Computed values

Compound  Space group  Method  Result
Mn2ZnK3F9  #164  r2SCAN+U  nearest neighbours (Zn–F) 2.02 Å; nearest neighbours (Mn–F) 2.09 Å; nearest neighbours (K–F) 2.92 Å
Li4CrSiO6  C2  r2SCAN+U  nearest neighbours (Si–O) 1.79 Å; nearest neighbours (Cr–O) 1.84 Å; nearest neighbours (Li–O) 1.99 Å
AuPd4Mg5  #123  r2SCAN  nearest neighbours (Mg–Pd) 2.73 Å; nearest neighbours (Mg–Au) 2.83 Å
Sn3GaPt4Ba2  #115  r2SCAN  nearest neighbours (Pt–Ga) 2.68 Å; nearest neighbours (Pt–Sn) 2.68 Å; nearest neighbours (Ba–Ga) 3.54 Å
Li2CrZr2S6  C2/m  r2SCAN  nearest neighbours (Cr–S) 2.43 Å; nearest neighbours (Zr–S) 2.57 Å; nearest neighbours (Li–S) 2.59 Å
LaPdCuZn  R3m  r2SCAN  nearest neighbours (Cu–Zn) 2.56 Å; nearest neighbours (Pd–Zn) 2.58 Å; nearest neighbours (La–Cu) 2.96 Å
InCo2Sc3  #123  r2SCAN  nearest neighbours (Sc–Co) 2.70 Å; nearest neighbours (Sc–In) 3.11 Å
Rh5Ta2Hf  #55  r2SCAN  nearest neighbours (Ta–Rh) 2.62 Å; nearest neighbours (Hf–Rh) 2.67 Å
AlPdRuTi  #99  r2SCAN  nearest neighbours (Ti–Ru) 2.60 Å; nearest neighbours (Pd–Al) 2.63 Å
Ca7Sn3O2  Cmmm  r2SCAN  nearest neighbours (Ca–O) 2.38 Å; nearest neighbours (Ca–Sn) 3.31 Å
Li3V2H2P4O16  #1  r2SCAN+U  nearest neighbours (H–O) 1.03 Å; nearest neighbours (P–O) 1.50 Å; nearest neighbours (V–O) 1.79 Å; nearest neighbours (Li–O) 1.91 Å
Zn6Co6Sc  #71  r2SCAN  nearest neighbours (Co–Co) 2.42 Å; nearest neighbours (Co–Zn) 2.48 Å; nearest neighbours (Sc–Zn) 2.80 Å
AlZn2SrGe  #107  r2SCAN  nearest neighbours (Al–Ge) 2.55 Å; nearest neighbours (Zn–Al) 2.59 Å; nearest neighbours (Sr–Ge) 3.28 Å
AlGa4Rh5  #123  r2SCAN  nearest neighbours (Rh–Al) 2.59 Å; nearest neighbours (Rh–Ga) 2.60 Å
Eu6SeO12  #148  r2SCAN  nearest neighbours (Se–O) 1.84 Å; nearest neighbours (Eu–O) 2.20 Å
La3Si4  #71  r2SCAN  nearest neighbours (Si–Si) 2.37 Å; nearest neighbours (La–Si) 3.14 Å